First-principles data

- a-InGaZnO (In:Ga:Zn = 2:1:1), In atom (bonded to 6 O; 2.63 Å from the defect) at interstitial H (charge -1; as a hydroxyl; nearest metals In at 2.4 Å, In at 2.6 Å, Zn at 2.6 Å, In at 2.6 Å and In at 3.3 Å): r²SCAN (remark: not checked against measurements; a learned potential made the glass; it may ionize in a larger cell; metals trap two of the electrons, and in HSE06 such forms are almost never as stable as charge +1; without the cell's charged background, about 0.2 eV higher per unit of positive charge; with the core hole its sign may differ) In 1s binding energy shift in the initial-state approximation, relative to the In mean in the pristine film 0.20 eV, initial-state In 1s core-level shift (CLS) from the same atom's binding energy in the pristine structure 0.25 eV
- amorphous InGaZnO4 of low density (5.53 g/cm³), In atom (bonded to 6 O; 2.87 Å from the defect) at interstitial H (charge +1; as a hydroxyl; nearest metals Zn at 2.3 Å, Ga at 2.5 Å, In at 2.6 Å, Zn at 2.8 Å and In at 2.9 Å): r²SCAN (remark: not checked against measurements; a learned potential made the glass; without the cell's charged background, about 0.2 eV higher per unit of positive charge; with the core hole its sign may differ) In 1s binding energy shift in the initial-state approximation, relative to the In mean in the pristine film 0.23 eV, initial-state In 1s core-level shift (CLS) from the same atom's binding energy in the pristine structure 0.39 eV
- a-InGaZnO (In:Ga:Zn = 3:1:1), In atom (bonded to 6 O; 3.17 Å from the defect) at interstitial H (charge -1; as H on metal; nearest metals Ga at 1.6 Å, Ga at 2.1 Å, Ga at 3.1 Å, In at 3.2 Å and In at 3.2 Å): r²SCAN (remark: not checked against measurements; a learned potential made the glass; usually not the lowest form at this charge; without the cell's charged background, about 0.2 eV higher per unit of positive charge; with the core hole its sign may differ) In 1s binding energy shift in the initial-state approximation, relative to the In mean in the pristine film 0.08 eV, initial-state In 1s core-level shift (CLS) from the same atom's binding energy in the pristine structure 0.02 eV
- a-InGaZnO (In:Ga:Zn = 4:2:3), In atom (neighbours O at 2.09, 2.12, 2.12, 2.17, 2.18 and 2.29 Å; nearest metal In at 2.92 Å), melt-quench model no. 5, without defects: r²SCAN (remark: not checked against measurements; a learned potential made the glass) In 1s binding energy shift in the initial-state approximation, relative to the In mean in the pristine film -0.15 eV
- amorphous indium zinc oxide with an atomic In:Zn ratio of 2:1, In atom (bonded to 6 O; 3.74 Å from the defect) at interstitial H (charge -1; as H on metal; nearest metals In at 1.9 Å, In at 2.1 Å, In at 3.6 Å, In at 3.7 Å and In at 3.8 Å): r²SCAN (remark: not checked against measurements; a learned potential made the glass; usually not the lowest form at this charge; without the cell's charged background, about 0.2 eV higher per unit of positive charge; with the core hole its sign may differ) In 1s binding energy shift in the initial-state approximation, relative to the In mean in the pristine film -0.08 eV, initial-state In 1s core-level shift (CLS) from the same atom's binding energy in the pristine structure -0.12 eV
- amorphous In-Ga-Zn oxide (In:Ga:Zn = 10:1:1), In atom (bonded to 5 O; 3.16 Å from the defect) at an O vacancy (charge +2; the missing O was bonded to 4 In; nearest metals In at 2.1 Å, In at 2.3 Å, In at 2.7 Å, In at 2.9 Å and In at 3.2 Å): r²SCAN (remark: not checked against measurements; a learned potential made the glass; without the cell's charged background, about 0.2 eV higher per unit of positive charge; with the core hole its sign may differ) In 1s binding energy shift in the initial-state approximation, relative to the In mean in the pristine film -0.34 eV, initial-state In 1s core-level shift (CLS) from the same atom's binding energy in the pristine structure -0.26 eV
- a-InGaZnO (In:Ga:Zn = 4:1:1), In atom (bonded to 5 O; 2.68 Å from the defect) at interstitial H (charge +1; as a hydroxyl; nearest metals In at 2.7 Å, Ga at 2.7 Å, In at 2.7 Å, In at 2.8 Å and In at 2.9 Å): r²SCAN (remark: not checked against measurements; a learned potential made the glass; without the cell's charged background, about 0.2 eV higher per unit of positive charge; with the core hole its sign may differ) In 1s binding energy shift in the initial-state approximation, relative to the In mean in the pristine film 0.30 eV, initial-state In 1s core-level shift (CLS) from the same atom's binding energy in the pristine structure 0.34 eV
- amorphous In-Zn oxide (In:Zn = 1:2), In atom (bonded to 5 O; 3.84 Å from the defect) at an O vacancy (charge 0; the missing O was bonded to 2 In and 3 Zn; nearest metals Zn at 2.0 Å, In at 2.0 Å, Zn at 2.1 Å, In at 2.2 Å and Zn at 2.5 Å): r²SCAN (remark: not checked against measurements; a learned potential made the glass; it may ionize in a larger cell; with the core hole its sign may differ) In 1s binding energy shift in the initial-state approximation, relative to the In mean in the pristine film 0.16 eV, initial-state In 1s core-level shift (CLS) from the same atom's binding energy in the pristine structure -0.09 eV
- amorphous In-Ga oxide (In:Ga = 3:1), In atom (bonded to 5 O; 2.49 Å from the defect) at interstitial H (charge -1; as a hydroxyl; nearest metals In at 2.5 Å, In at 2.5 Å, In at 2.8 Å, In at 3.0 Å and In at 3.1 Å): r²SCAN (remark: not checked against measurements; a learned potential made the glass; it may ionize in a larger cell; metals trap two of the electrons, and in HSE06 such forms are almost never as stable as charge +1; includes a lasting rearrangement of the glass; without the cell's charged background, about 0.2 eV higher per unit of positive charge; with the core hole its sign may differ) In 1s binding energy shift in the initial-state approximation, relative to the In mean in the pristine film -0.09 eV, initial-state In 1s core-level shift (CLS) from the same atom's binding energy in the pristine structure -0.01 eV
- a-InGaZnO (In:Ga:Zn = 1:1:2), In atom (bonded to 5 O; to 6 O without the defect; 3.80 Å from the defect) at interstitial H (charge -1; as a hydroxyl; nearest metals Ga at 2.5 Å, Zn at 2.8 Å, In at 2.9 Å, Ga at 3.0 Å and Zn at 3.3 Å): r²SCAN (remark: not checked against measurements; a learned potential made the glass; metals trap two of the electrons, and in HSE06 such forms are almost never as stable as charge +1; includes a lasting rearrangement of the glass; without the cell's charged background, about 0.2 eV higher per unit of positive charge; with the core hole its sign may differ) In 1s binding energy shift in the initial-state approximation, relative to the In mean in the pristine film 0.49 eV, initial-state In 1s core-level shift (CLS) from the same atom's binding energy in the pristine structure 0.59 eV
- amorphous In-Ga-Zn oxide (In:Ga:Zn = 5:1:3), In atom (bonded to 5 O; 2.75 Å from the defect) at interstitial H (charge -1; as a hydroxyl; nearest metals Zn at 2.4 Å, Ga at 2.5 Å, In at 2.6 Å, In at 2.7 Å and In at 2.8 Å): r²SCAN (remark: not checked against measurements; a learned potential made the glass; metals trap two of the electrons, and in HSE06 such forms are almost never as stable as charge +1; without the cell's charged background, about 0.2 eV higher per unit of positive charge; with the core hole its sign may differ) In 1s binding energy shift in the initial-state approximation, relative to the In mean in the pristine film 0.53 eV, initial-state In 1s core-level shift (CLS) from the same atom's binding energy in the pristine structure 0.61 eV
- a-InGaZnO (In:Ga:Zn = 3:2:1), In atom (bonded to 5 O; 2.91 Å from the defect) at interstitial H (charge -1; as a hydroxyl; nearest metals Ga at 2.4 Å, Zn at 2.6 Å, In at 2.7 Å, Ga at 2.8 Å and In at 2.9 Å): r²SCAN (remark: not checked against measurements; a learned potential made the glass; it may ionize in a larger cell; metals trap two of the electrons, and in HSE06 such forms are almost never as stable as charge +1; without the cell's charged background, about 0.2 eV higher per unit of positive charge; with the core hole its sign may differ) In 1s binding energy shift in the initial-state approximation, relative to the In mean in the pristine film 0.43 eV, initial-state In 1s core-level shift (CLS) from the same atom's binding energy in the pristine structure 0.13 eV
- amorphous indium zinc oxide with an atomic In:Zn ratio of 1:1, In atom (bonded to 5 O; 2.57 Å from the defect) at an O vacancy holding two H (charge 0; as two H on metals; the missing O was bonded to 4 In; nearest metals In at 2.1 Å, In at 2.1 Å, In at 2.3 Å, In at 2.5 Å and In at 3.5 Å): r²SCAN (remark: not checked against measurements; a learned potential made the glass; includes a lasting rearrangement of the glass; with the core hole its sign may differ) In 1s binding energy shift in the initial-state approximation, relative to the In mean in the pristine film -0.10 eV, initial-state In 1s core-level shift (CLS) from the same atom's binding energy in the pristine structure 0.05 eV
- a-InGaZnO (In:Ga:Zn = 5:1:6), In atom (bonded to 5 O; 3.55 Å from the defect) at interstitial H (charge +1; as a hydroxyl; nearest metals In at 2.6 Å, In at 2.6 Å, In at 2.7 Å, In at 2.8 Å and Zn at 3.5 Å): r²SCAN (remark: not checked against measurements; a learned potential made the glass; includes a lasting rearrangement of the glass; without the cell's charged background, about 0.2 eV higher per unit of positive charge; with the core hole its sign may differ) In 1s binding energy shift in the initial-state approximation, relative to the In mean in the pristine film 0.04 eV, initial-state In 1s core-level shift (CLS) from the same atom's binding energy in the pristine structure -0.01 eV
- a-InGaZnO (In:Ga:Zn = 1:3:2), In atom (neighbours O at 2.08, 2.13, 2.13, 2.14 and 2.16 Å; nearest metal Ga at 2.97 Å), melt-quench model no. 7, without defects: r²SCAN (remark: not checked against measurements; a learned potential made the glass) In 1s binding energy shift in the initial-state approximation, relative to the In mean in the pristine film 0.15 eV
- amorphous form of In2O3, In atom (bonded to 6 O; 2.87 Å from the defect) at an O vacancy holding two H (charge 0; as two H on metals; the missing O was bonded to 4 In; nearest metals In at 2.0 Å, In at 2.2 Å, In at 2.3 Å, In at 2.6 Å and In at 3.7 Å): r²SCAN (remark: not checked against measurements; a learned potential made the glass; with the core hole its sign may differ) In 1s binding energy shift in the initial-state approximation, relative to the In mean in the pristine film -0.19 eV, initial-state In 1s core-level shift (CLS) from the same atom's binding energy in the pristine structure 0.07 eV